Computed values

Ge monovacancy near the interface between SiO2 and Ge(001), 0.8 Å into the Ge from interface 1, at a site bonded to 2 Ge + 2 O
functional: r²SCAN
remark: one site in one model; one charge is only metastable; the defect moves or rebonds away from this site; includes a wider rearrangement of the stack; the carrier is trapped on other atoms nearby; not converged with the cell's size; the same calculation in HSE06 missed its lab check
-1/-3 trap level above the germanium valence band edge: 0.31 eV

Ge DB backed by three O atoms near the Ge(110)/GeO2 interface, 2.0 angstroms inside the GeO2 (amorphous) from interface 2
functional: HISS
remark: one site in one model; the same calculation in HSE06 missed its lab check
+1/0 trap level above the germanium valence band edge: 0.01 eV
0/-1 trap level above the germanium valence band edge: 0.83 eV

a Ge vacancy near the interface of Al2O3 on Ge(001), 7.6 Å into the Ge from interface 1, the upper (001) face of Ge against Al2O3, at a site bonded to 4 Ge
functional: TASK
remark: one site in one model; not converged with the cell's size; the same calculation in HSE06 missed its lab check
0/-1 trap level above the germanium valence band edge: 0.03 eV
-1/-2 trap level above the germanium valence band edge: 0.23 eV

Ge monovacancy near the interface between HfO2 and Ge(001), HfO2/Ge(001) interface 1 at the upper face of the Ge, 4.7 Å deep in Ge, site with Ge coordination number 4
functional: HISS
remark: one site in one model; one charge is only metastable; not converged with the cell's size; the same calculation in HSE06 missed its lab check
-3/-4 trap level above the germanium valence band edge: 1.30 eV